DFT-r2SCAN predicts that GaInMg4N8Nb2 in Pm, No. 6 has a mean distance from the Nb site to its 4 nearest neighbours of 1.952 Å.